{"formula": "GaB3As4", "sg": "P-3m1", "xc": "SevenNet-l3i5 (machine-learned potential)", "atomic volume [A^3/atom]": 15.3}
{"formula": "In2B2PSbAs2", "sg": "Pm", "xc": "HSE06", "remark": "doubtful: it relaxed to a cell whose proportions differ from the given one's by over 8%", "atomic volume [A^3/atom]": 20.8}
{"formula": "LaBr2Cl", "sg": "Cmcm", "xc": "r2SCAN", "atomic volume [A^3/atom]": 31.2}
{"formula": "Ag2ScGaSSe3", "sg": "P1", "xc": "PET-OMat-S (machine-learned potential)", "atomic volume [A^3/atom]": 26.0}